r²SCAN ΔSCF on HSE06 geometries run on GeO2 on Ge(001), Ge atom (bonded to 3 O at 1.88 to 1.92 Å; 1.6 Å from the defect's centre; 5.1 Å into the amorphous GeO2 from the interface) at an O vacancy (charge 0; 4.9 Å into the amorphous GeO2 from the interface) in a stack (remark: atoms' shifts narrowly missed their lab check; one small model of the interface; atoms move off their sites; includes this model's interface dipole) finished: Ge 2p core-level binding-energy shift ΔEB from the average peak position inside the pristine germanium = 0.02 eV
PBEsol ΔSCF on r²SCAN geometries run on germanium (Ge), Niᵢ, at the measured lattice, charge 0, atom: Ge with 1 Ni at 2.40 Å and 4 Ge at 2.44 to 2.51 Å, 2.4 Å from the defect (remark: such values missed their lab check; one k-point can split like atoms by about 0.3 eV) finished: EB(Ge 2p) − EB(Ge 2p, perfect crystal) = -0.07 eV